Compound & Case & Functional & Remark & Result \\
\hline
AlAs & substitutional B impurity at the As site, neutral, 2 unpaired electrons & r²SCAN & rough, as its electronic state depends on the k-points; sensitive to a small gap between the defect's levels & stretching force constant between B and Al (the nearest Al) 8.0 eV/Å²; stretching force constant between B and Al (the 2nd to 4th nearest Al) 3.2 eV/Å² \\
Mo(CH$_{2}$CHCHCH$_{2}$)$_{3}$ on NH-precovered Mo(110) (9.1 NH/nm²) & 1.75 nm² cell & optB88-vdW//rev-vdW-DF2 & the same calculation in rev-vdW-DF2 missed its lab check on clean surfaces; an adsorbed state may be short-lived; the layer has a lower arrangement that the search missed; the clean surface was searched harder than the layer; it binds differently on the clean surface & change in adsorption energy from the clean surface (positive if weaker) 4.69 eV \\
amorphous In-Ga-Zn oxide (In:Ga:Zn = 2:1:1) & Ga atom (bonded to 4 O; 3.45 Å from the defect) at an O vacancy with one H 2.1 Å away (charge -1; as H on metal; the missing O was bonded to 2 In and 1 Ga; the metals nearest to the vacant site are Ga at 1.5 Å, In at 1.7 Å, In at 2.3 Å, Ga at 3.8 Å and In at 3.9 Å) & r²SCAN & not checked against measurements; a learned potential made the glass; metals trap two of the electrons, and in HSE06 such forms are almost never as stable as charge +1; without the cell's charged background, about 0.2 eV higher per unit of positive charge; with the core hole its sign may differ & initial-state Ga 1s binding-energy shift (relative to its element's mean in the defect-free film) 0.11 eV; initial-state Ga 1s binding-energy shift (relative to the same atom without the defect) -0.02 eV \\
gas-phase proton-transfer reaction SiF$_{4}$ + HBr → SiBrF$_{3}$ + HF & - & ωB97X-D3(BJ) & - & Si-Br distance (new bond in the first product) 2.16 Å; Si-Br Mayer bond order (new bond in the first product) 1.27; Hirshfeld charge on the Si in the first product 0.56 e; H-F distance (new bond in the second product) 0.93 Å; H-F Mayer bond order (new bond in the second product) 0.97 \\
interfacial Nb in the Ru(0001)/β-Si$_{3}$N$_{4}$(0001) coincidence-lattice supercell & one solute atom per 1.58 nm², matched at 25:3 surface cells, rotated by 30°, Si3N4 strained by 2.6% and 2.6% & r²SCAN & this method missed its lab check; an idealized interface, with no sites tried inside the Si3N4; the fracture surfaces are metastable; includes a transfer of charge that parted faces wouldn't have & Rice-Wang change in the work of separation per solute atom (negative if embrittling) (solute on the Si3N4 fracture surface) 1.63 eV; change in the work of separation per area (solute on the Si3N4 fracture surface) 0.16 J/m² \\
bare Si(111), with adatoms and rest atoms (2×2) & Cl atom (bonded to Si of the surface) of reacted ZrCl4 (split into Cl3Zr (on Si) and Cl (on Si)), coverage 0.65 per nm² & HSE06 ΔSCF on r2SCAN+rVV10 geometries & not checked against measurements; the real surface's full reconstruction is left out; other products may be lower & core-level Cl 2p3/2 binding-energy shift (relative to Cl bonded to Zr in gaseous ZrCl4) -2.18 eV \\
amorphous indium gallium zinc oxide with an atomic ratio of In:Ga:Zn = 1:1:4 & In atom (bonded to 5 O; 3.81 Å from the defect) at an O vacancy holding one H (charge +1; as H on metal; the missing O was bonded to 1 In and 3 Zn; nearest metals Zn at 1.8 Å, Zn at 1.8 Å, Zn at 2.0 Å, In at 2.4 Å and Ga at 3.6 Å) & r²SCAN & such values missed their lab check, which had only other elements; a learned potential made the glass & quadrupole coupling C_Q of ¹¹⁵In 233 MHz; field-gradient asymmetry η 0.62 \\
lithium- and titanium-codoped wurtzite GaN, with 2.08% and 4.17% of cation sites occupied, respectively & stress-free, one quasi-random Ga45Ti2LiN48 cell, uniform polarization reversal through the layered hexagonal structure & r²SCAN & not checked against measurements & switching barrier 425.2 meV per formula unit; energy of the reversed state relative to the start, with the dopants left in place -0.7 meV per formula unit; spontaneous polarization (half the charge switched along c) 132.5 μC/cm² \\